When Ba4F19Zn6 [I23] is calculated with r²SCAN, the colour CIELAB (L*) is 14, the colour CIELAB (a*) is -4, the colour CIELAB (b*) is -8 and the colour CIELAB (C*) is 9.
When CeMg2Rh3 [P-3m1] is calculated with r²SCAN, the colour CIELAB (L*) is 80, the colour CIELAB (a*) is 0.00, the colour CIELAB (b*) is 3 and the colour CIELAB (C*) is 3.
We ran r²SCAN on Ga3NiRh4 [Pmmm] and found that its colour CIELAB (L*) is 79, its colour CIELAB (a*) is 0.00, its colour CIELAB (b*) is 4 and its colour CIELAB (C*) is 4.
When CaMg2Cu2Si2 [R-3m] is calculated with r²SCAN, the colour CIELAB (L*) is 72, the colour CIELAB (a*) is 3, the colour CIELAB (b*) is -11 and the colour CIELAB (C*) is 12.
When Pd5SnAs [P4/mmm] is calculated with r²SCAN, the colour CIELAB (L*) is 83, the colour CIELAB (a*) is -1, the colour CIELAB (b*) is 8 and the colour CIELAB (C*) is 8.
We ran r²SCAN on ordered LaIn0.2Ga0.8 [P4/mmm] and found that its colour CIELAB (L*) is 83, its colour CIELAB (a*) is -4, its colour CIELAB (b*) is 1 and its colour CIELAB (C*) is 4.
When Ga2InSn2 [I4/mmm] is calculated with r²SCAN, the colour CIELAB (L*) is 89, the colour CIELAB (a*) is 0.00, the colour CIELAB (b*) is -1 and the colour CIELAB (C*) is 1.
When AlC2TaTi2 [P63/mmc] is calculated with r²SCAN, the colour CIELAB (L*) is 75, the colour CIELAB (a*) is 0.00, the colour CIELAB (b*) is 0.00 and the colour CIELAB (C*) is 0.00.
We ran r²SCAN on GaTiZr2 [P4/mmm] and found that its colour CIELAB (L*) is 79, its colour CIELAB (a*) is 2, its colour CIELAB (b*) is 6 and its colour CIELAB (C*) is 6.
We ran r²SCAN on Bi2CoZr4 [I4/mcm] and found that its colour CIELAB (L*) is 76, its colour CIELAB (a*) is -2, its colour CIELAB (b*) is 5 and its colour CIELAB (C*) is 5.
When Ti2MnIr2CuAl2 [P-4m2] is calculated with r²SCAN, the colour CIELAB (L*) is 77, the colour CIELAB (a*) is -2, the colour CIELAB (b*) is -1 and the colour CIELAB (C*) is 2.
When GaPtTa6 [Pm-3] is calculated with r²SCAN, the colour CIELAB (L*) is 84, the colour CIELAB (a*) is -2, the colour CIELAB (b*) is 5 and the colour CIELAB (C*) is 5.